Task: estimate the hybrid DFT (HSE06) result for CePbIn2O6 in R32.
Answer: calculated band gap 1.66 eV